DFT results

| Formula | Space group | Case | Functional | Remark | Result | experiment |
|---|---|---|---|---|---|---|
| AsP14S2 | Pc | - | HSE | - | computed least direct gap 1.08 eV | - |
| ordered NiGe0.5Si0.5 | Pmn21 | - | r²SCAN | - | energy of formation -0.4 eV/atom | - |
| Pb2TiS4 | Pbam | - | r²SCAN+rVV10 | - | bulk modulus 31 GPa | - |
| Ge3SiO | P3 | - | HSE | - | computed band gap 0.9 eV | - |
| Na2Sb2HTe2O12F | Imm2 | - | HSE | - | computed band gap 2.9 eV | - |
| YCu2ScS4 | P21/m | - | r²SCAN | - | volume 19 Å³/atom | - |
| Zr3Os3GeP2 | P-62m | (10-11) surface | r²SCAN | - | surface energy 2.1 J/m2 | - |
| MoSi7Se8S7Cl | P1 | - | optB88-vdW | - | energy of formation -0.5 eV/atom | - |
| Ba3TiSnS7 | P63 | (21-31) surface | r²SCAN | perhaps lowered by a distortion | surface energy 0.5 J/m2 | - |
| GeS2 | P21/c | - | HSE | - | computed least direct gap 3.52 eV; computed band gap with spin-orbit coupling 3.52 eV; density 2.42 g/cm³; energy above competing phases -127 meV/atom | GeS2 (amorphous): optical gap = 3.15 eV; GeS2 (orthorhombic, Fdd2): density = 3.01 g/cm³ |
| CsSc4N2Te3 | P4/mmm | - | r²SCAN | - | net moment 0.0 μB/atom | - |
| HgHfO3 | R-3c | - | HSE | - | net moment 0.0 μB/atom | - |
| YIr2O6 | P-31m | - | r²SCAN | - | net moment 0.0 μB/atom | - |
| LiSrAs | Pnma | - | r²SCAN+rVV10 | - | net moment 0.0 μB/atom | - |
| Zr12Ta5C16O2 | P-3m1 | (0001) surface, slab: large | r²SCAN | - | adsorption energy of F by r2SCAN 0.82 eV | - |
| Na3Ti14N18 | C2/m | (102) surface | r²SCAN | - | work function 3.0 eV | - |
| NaLiSb2Se4 | Imma | (100) surface | r²SCAN+rVV10 | - | surface energy 0.4 J/m2 | - |
| ThSi | I41/amd | - | revTPSS | - | computed band gap 0.0 eV | - |
| PdPt3Bi4 | P-3m1 | (10-11) surface | GGA-PBEsol | - | surface energy 0.8 J/m2 | - |
| α-GeSe | Pnma | - | r²SCAN+rVV10 | - | density 5.32 g/cm³; energy above competing phases 29 meV/atom; cohesive energy 3.59 eV/atom | density = 5.6 g/cm³ (orthorhombic, 298 K), cohesive energy = 642 kJ/mol (heats of formation) |
| LaNd3Ag4Cl16 | P-4 | - | r²SCAN+rVV10 | - | energy of formation -2.0 eV/atom | - |
| Ga2SiTe | I-42d | (110) surface | r²SCAN+rVV10 | - | surface energy 0.8 J/m2 | - |
| ZnTi5Nb6O26 | P2/m | - | HSE | - | computed least direct gap 3.78 eV | - |
| CaThGe3O9 | R-3 | - | r²SCAN, harmonic | - | lowest optical phonon at Γ (negative if imaginary) by r2SCAN 69 cm⁻¹; highest phonon at Γ without the LO shift by r2SCAN 736 cm⁻¹; lowest phonon among the waves that double the cell (negative if imaginary) by r2SCAN 32 cm⁻¹; most imaginary phonon (negative, or 0 if there is none) by r2SCAN 0 cm⁻¹; top of the phonon spectrum by r2SCAN 743 cm⁻¹; mean phonon frequency by r2SCAN 384 cm⁻¹ | - |
| GaAlS3 | Cc | (110) surface | r²SCAN+rVV10 | may be polar | surface energy 0.7 J/m2 | - |
| Ti24N31 | C2/m | - | r²SCAN | - | density 4.50 g/cm³; energy above competing phases 58 meV/atom; cohesive energy 6.42 eV/atom; states at Fermi level 0.23 per eV per atom | - |
| tetragonal BaNi2P4 | - | - | r²SCAN | - | net moment 0.0 μB/atom | - |
| CdZnInAlAs2S2 | P21 | (100) surface | r²SCAN | - | surface energy 0.4 J/m2 | - |
| ZrGeTe | P4/nmm | no spin | r²SCAN | - | energy of formation -0.9 eV/atom | - |
| La3Sc2Al2BO12 | I41/acd | - | HSE | - | net moment 0.0 μB/atom | - |
| DyRh2B2 | I4/mmm | (116) surface | r²SCAN | - | surface energy 1.9 J/m2 | - |
| HfH2TeO6 | Cm | - | r²SCAN+D4 | - | computed band gap 2.9 eV | - |